La$_{3}$SnO (space group Pm$\bar{3}$m), -0.8% biaxial strain parallel to (001)
functional: WC
density of states within about 0.2 eV of the Fermi level: 1.004 states/eV per atom

CaCo$_{2}$SiGa (space group I4mm), at the lattice parameters of CaCo$_{2}$SiSb
functional: DFT (PBEsol)
density of states within about 0.2 eV of the Fermi level: 0.570 states/eV per atom

MoPt$_{3}$Cu$_{2}$ (space group P4/mmm)
functional: DFT (PBEsol)
density of states within about 0.2 eV of the Fermi level: 0.594 states/eV per atom
shear modulus (Hill average): 104.6 GPa
Young's modulus (Hill average): 274.5 GPa
elastic constant C11: 419.8 GPa
elastic constant C12: 135.3 GPa
elastic constant C13: 199.0 GPa

Ag$_{2}$AuIn (space group P4/mmm), at the lattice parameters of Pd$_{2}$AuIn
functional: hybrid DFT (HSE06)
density of states within about 0.2 eV of the Fermi level: 0.215 states/eV per atom
mean Fermi velocity: 13.94 10⁵ m/s

SrZnGa (space group P6$_{3}$/mmc)
functional: MS2
density of states within about 0.2 eV of the Fermi level: 0.729 states/eV per atom

ZrWN (space group P31m), at the lattice parameters of TiWN
functional: MN15-L
density of states within about 0.2 eV of the Fermi level: 0.272 states/eV per atom

SrAl2Y (space group Fm-3m)
functional: rMS-RPBEl
density of states within about 0.2 eV of the Fermi level: 0.560 states/eV per atom
mean Fermi velocity: 5.560 10⁵ m/s

Ti$_{2}$VSi$_{3}$ (space group Amm2), pressurized to 12 GPa
functional: r2SCAN+D3(BJ)-ATM
density of states within about 0.2 eV of the Fermi level: 0.511 states/eV per atom

NiAuSn (space group I4/mmm), ε = +1.5% along [100], all other strain components zero
functional: LDA (VWN)
density of states within about 0.2 eV of the Fermi level: 0.684 states/eV per atom

CoO (space group P4$_{2}$/mmc), at the lattice parameters of CrO
functional: OFR2
density of states within about 0.2 eV of the Fermi level: 0.896 states/eV per atom
mean Fermi velocity: 1.499 10⁵ m/s
spin polarisation near the Fermi level: -60.00 %
largest spin moment on one atom: 1.224 μB
lab value: unstrained CoO (NaCl type, Fm-3m): ordered moment = 3.8 μB (for Co, extrapolated to 0 K)

BaPdHgGa (space group R3m)
functional: r2SCAN+SOC
density of states within about 0.2 eV of the Fermi level: 0.523 states/eV per atom
mean Fermi velocity: 5.359 10⁵ m/s

Fe2Co3Pd (space group P4mm)
functional: r2SCAN+rVV10
density of states within about 0.2 eV of the Fermi level: 0.848 states/eV per atom
spin polarisation near the Fermi level: -70.97 %
largest spin moment on one atom: 3.159 μB

Rh3Ir (space group Pm-3m)
functional: optB86b-vdW
density of states within about 0.2 eV of the Fermi level: 1.290 states/eV per atom
mean Fermi velocity: 5.035 10⁵ m/s

Ta$_{2}$CO (space group P4/mmm), at the lattice parameters of Zr$_{2}$CO
functional: DFT (r2SCAN)
density of states within about 0.2 eV of the Fermi level: 0.545 states/eV per atom
mean Fermi velocity: 5.877 10⁵ m/s

Ni2RhAl (space group P4/mmm), on the lattice of Pt2RhAl
functional: r2SCAN+SOC
density of states within about 0.2 eV of the Fermi level: 0.870 states/eV per atom
largest spin moment on one atom: 0.665 μB
largest orbital moment on one atom, in size: 0.048 μB

CaAg2In (space group Fm-3m)
functional: rSCAN
density of states within about 0.2 eV of the Fermi level: 0.417 states/eV per atom
mean Fermi velocity: 8.372 10⁵ m/s

TiNbVW (space group F-43m)
functional: DFT (PBEsol)
density of states within about 0.2 eV of the Fermi level: 1.631 states/eV per atom
mean Fermi velocity: 3.917 10⁵ m/s
shear modulus (Hill average): 50.73 GPa
Young's modulus (Hill average): 140.1 GPa
elastic constant C11: 281.4 GPa
elastic constant C12: 153.2 GPa

Pd2AuSn2 (space group P3m1)
functional: WC
density of states within about 0.2 eV of the Fermi level: 0.330 states/eV per atom

Hf$_{2}$CP (space group P6$_{3}$/mmc)
functional: hybrid DFT (HSE06)
density of states within about 0.2 eV of the Fermi level: 0.313 states/eV per atom

γ-TiCu (space group P4/nmm), +4.5% shear strain between [100] and [001]
functional: hybrid DFT (HSE06)
density of states within about 0.2 eV of the Fermi level: 0.420 states/eV per atom
mean Fermi velocity: 4.811 10⁵ m/s
energy relative to the unstrained cell: 7.308 meV/atom
shear stress: 3.873 GPa

Mg$_{4}$TaO$_{5}$ (space group I4/m)
functional: WC
density of states within about 0.2 eV of the Fermi level: 0.511 states/eV per atom

Ti$_{4}$Co$_{3}$Cu (space group Pmmm), +4.5% [100]/[010] shear strain
functional: DFT (PBEsol)
density of states within about 0.2 eV of the Fermi level: 1.085 states/eV per atom
spin polarisation near the Fermi level: 6.05 %
largest spin moment on one atom: 0.335 μB
energy relative to the unstrained cell: 5.568 meV/atom
shear stress: 3.030 GPa

Ti6AgSn2 (space group P-62m)
functional: BEEF-vdW
density of states within about 0.2 eV of the Fermi level: 1.144 states/eV per atom

Y$_{3}$SbSe$_{2}$ (space group Immm), at the lattice parameters of Y$_{3}$SbTe$_{2}$
functional: r2SCAN+D3(BJ)
density of states within about 0.2 eV of the Fermi level: 0.500 states/eV per atom